First-principles data

[HSE06] 4H-SiC, substitutional Ti impurity at the Si site (TiSi), Wyck. 2a, frac. coords. 0 0 0: zero-phonon line (ZPL) for hole capture at q = -1 = 2.95 eV, Franck–Condon shift for hole capture at charge -1 = 0.45 eV, mean phonon energy ħω for hole capture at q = -1 = 90 meV, lower bound on the Huang–Rhys factor S for hole capture in charge state -1 = 5.0, classical hole capture barrier from the configuration coordinate diagram (initial charge -1) = 3.46 eV, peak emission energy E_em for hole capture at charge -1 (if radiative) = 2.50 eV
[r²SCAN with HSE06 band edges] Ca5B3O9F (space group Cm), F self-interstitial (F_i) (remark: further charges may be stable): ZPL position for electron capture by a center of charge 0 = 4.44 eV, lattice relaxation energy for electron capture by the 0 charge state = 2.12 eV, average vibrational quantum for electron capture by a centre of charge 0 = 70 meV, classical nonradiative multiphonon (NMP) barrier for electron capture in charge state 0 = 0.63 eV, peak emission energy E_em for electron capture at charge 0 (if radiative) = 2.31 eV, FWHM at 300 K of the luminescence from electron capture by a centre of charge 0 = 0.97 eV
[r²SCAN with HSE06 band edges] ZnMg2S3 (space group Cc), substitutional Fe impurity at the Mg site (FeMg), Wyck. 4a, frac. coords. 0 0.08 0: ZPL position for electron capture by a center of charge +1 = 2.52 eV, lattice relaxation energy for electron capture by the +1 charge state = 0.38 eV, average vibrational quantum for electron capture by a centre of charge +1 = 38 meV, lower-bound Huang-Rhys factor for capture of an electron by the defect with charge +1 = 10.0, classical nonradiative multiphonon (NMP) barrier for electron capture in charge state +1 = 3.03 eV, peak emission energy E_em for electron capture at charge +1 (if radiative) = 2.14 eV
[r²SCAN+rVV10 with HSE06 band edges] Ba2AsSe3Br (space group Pnma), N on Se's site, site 8d at 0.21 0.0 0.42: ZPL position for electron capture by a center of charge 0 = 1.65 eV, lattice relaxation energy for electron capture by the 0 charge state = 0.47 eV, average vibrational quantum for electron capture by a centre of charge 0 = 21 meV, lower-bound Huang-Rhys factor for capture of an electron by the defect with charge 0 = 22.7, classical nonradiative multiphonon (NMP) barrier for electron capture in charge state 0 = 0.73 eV, peak emission energy E_em for electron capture at charge 0 (if radiative) = 1.18 eV
[r²SCAN with HSE06 band edges] WSrO4 (space group P4/nbm), Sr self-interstitial (Sr_i) (remark: further charges may be stable): zero-phonon line (ZPL) for hole capture at q = +1 = 3.63 eV, Franck–Condon shift for hole capture at charge +1 = 0.91 eV, mean phonon energy ħω for hole capture at q = +1 = 84 meV, lower bound on the Huang–Rhys factor S for hole capture in charge state +1 = 10.8, classical hole capture barrier from the configuration coordinate diagram (initial charge +1) = 2.03 eV, peak emission energy E_em for hole capture at charge +1 (if radiative) = 2.72 eV
[r²SCAN with HSE06 band edges] Sr2TeF2 (space group I4/mmm), Te self-interstitial (Te_i) (remark: further charges may be stable): ZPL position for electron capture by a center of charge -1 = 0.20 eV, lattice relaxation energy for electron capture by the -1 charge state = 0.59 eV, average vibrational quantum for electron capture by a centre of charge -1 = 28 meV, lower-bound Huang-Rhys factor for capture of an electron by the defect with charge -1 = 20.9, classical nonradiative multiphonon (NMP) barrier for electron capture in charge state -1 = 0.06 eV
[r²SCAN with HSE06 band edges] RbSn2P3O12 (space group R-3), substitutional F impurity at the O site (FO), 18f site at (0.03, 0.83, 0.1): zero-phonon line (ZPL) for hole capture at q = 0 = 4.53 eV, Franck–Condon shift for hole capture at charge 0 = 1.72 eV, mean phonon energy ħω for hole capture at q = 0 = 75 meV, classical hole capture barrier from the configuration coordinate diagram (initial charge 0) = 1.15 eV, peak emission energy E_em for hole capture at charge 0 (if radiative) = 2.81 eV, FWHM at 300 K of the luminescence from hole capture by a centre of charge 0 = 0.89 eV
[r²SCAN with HSE06 band edges] MgBa2B6O12 (space group R-3), Ba monovacancy (VBa): ZPL position for electron capture by a center of charge -1 = 4.71 eV, lattice relaxation energy for electron capture by the -1 charge state = 1.30 eV, average vibrational quantum for electron capture by a centre of charge -1 = 115 meV, classical nonradiative multiphonon (NMP) barrier for electron capture in charge state -1 = 2.22 eV, peak emission energy E_em for electron capture at charge -1 (if radiative) = 3.41 eV, FWHM at 300 K of the luminescence from electron capture by a centre of charge -1 = 0.92 eV
[r²SCAN with HSE06 band edges] Li2O (space group Pnma), Na on Li's site, site 4c at 0.01 0.25 0.16: ZPL position for electron capture by a center of charge +1 = 6.61 eV, lattice relaxation energy for electron capture by the +1 charge state = 1.40 eV, average vibrational quantum for electron capture by a centre of charge +1 = 70 meV, lower-bound Huang-Rhys factor for capture of an electron by the defect with charge +1 = 20.1, classical nonradiative multiphonon (NMP) barrier for electron capture in charge state +1 = 4.83 eV, peak emission energy E_em for electron capture at charge +1 (if radiative) = 5.21 eV
[r²SCAN with HSE06 band edges] Ti2BaF10 (space group C2/c), substitutional Ta impurity at the Ti site (TaTi) (remark: further charges may be stable; Its formation energy is below zero at every Fermi level, so either the crystal takes up this defect in bulk, or a competing phase that would limit it isn't listed): zero-phonon line (ZPL) for hole capture at q = 0 = 4.60 eV, Franck–Condon shift for hole capture at charge 0 = 1.35 eV, mean phonon energy ħω for hole capture at q = 0 = 62 meV, lower bound on the Huang–Rhys factor S for hole capture in charge state 0 = 21.8, classical hole capture barrier from the configuration coordinate diagram (initial charge 0) = 1.97 eV, peak emission energy E_em for hole capture at charge 0 (if radiative) = 3.26 eV
[r²SCAN+rVV10 with HSE06 band edges] ordered MoSe0.5S1.5 (space group P3m1), Se on the Mo site (SeMo), Wyckoff site 1b, x = 1/3, y = 2/3, z = 0.49: zero-phonon line (ZPL) for hole capture at q = -1 = 0.77 eV, Franck–Condon shift for hole capture at charge -1 = 0.04 eV, peak emission energy E_em for hole capture at charge -1 (if radiative) = 0.73 eV, FWHM at 300 K of the luminescence from hole capture by a centre of charge -1 = 0.10 eV
[r²SCAN with HSE06 band edges] Zn2HgMgS4 (space group I-42m), substitutional Li impurity at the Hg site (LiHg) (remark: further charges may be stable): ZPL position for electron capture by a center of charge 0 = 2.28 eV, lattice relaxation energy for electron capture by the 0 charge state = 0.82 eV, average vibrational quantum for electron capture by a centre of charge 0 = 27 meV, lower-bound Huang-Rhys factor for capture of an electron by the defect with charge 0 = 30.0, classical nonradiative multiphonon (NMP) barrier for electron capture in charge state 0 = 0.66 eV, peak emission energy E_em for electron capture at charge 0 (if radiative) = 1.47 eV
[r²SCAN with HSE06 band edges] La2W2O9 (space group P-1), C on O's site, site 2i at 0.49 0.15 0.72 (remark: further charges may be stable): zero-phonon line (ZPL) for hole capture at q = +2 = 2.41 eV, Franck–Condon shift for hole capture at charge +2 = 1.71 eV
[r²SCAN with HSE06 band edges] Bi2Si3O9 (space group P6_3/m), substitutional Sn impurity at the Bi site (SnBi): ZPL position for electron capture by a center of charge 0 = 2.73 eV, lattice relaxation energy for electron capture by the 0 charge state = 1.16 eV, average vibrational quantum for electron capture by a centre of charge 0 = 66 meV, lower-bound Huang-Rhys factor for capture of an electron by the defect with charge 0 = 17.6, classical nonradiative multiphonon (NMP) barrier for electron capture in charge state 0 = 0.54 eV, peak emission energy E_em for electron capture at charge 0 (if radiative) = 1.58 eV
[r²SCAN+rVV10 with HSE06 band edges] InCuTe2 (space group I-42d), Te monovacancy (VTe): zero-phonon line (ZPL) for hole capture at q = -1 = 0.81 eV, Franck–Condon shift for hole capture at charge -1 = 0.18 eV, mean phonon energy ħω for hole capture at q = -1 = 11 meV, lower bound on the Huang–Rhys factor S for hole capture in charge state -1 = 16.6, classical hole capture barrier from the configuration coordinate diagram (initial charge -1) = 0.57 eV, peak emission energy E_em for hole capture at charge -1 (if radiative) = 0.63 eV
[r²SCAN with HSE06 band edges] Mo2O11P2 (space group Pnma), substitutional Nb impurity at the Mo site (NbMo), 4c position, (x, y, z) = (0.25, 0.25, 0.48): ZPL position for electron capture by a center of charge 0 = 2.65 eV, lattice relaxation energy for electron capture by the 0 charge state = 1.52 eV, average vibrational quantum for electron capture by a centre of charge 0 = 75 meV, lower-bound Huang-Rhys factor for capture of an electron by the defect with charge 0 = 20.2, classical nonradiative multiphonon (NMP) barrier for electron capture in charge state 0 = 0.21 eV, peak emission energy E_em for electron capture at charge 0 (if radiative) = 1.12 eV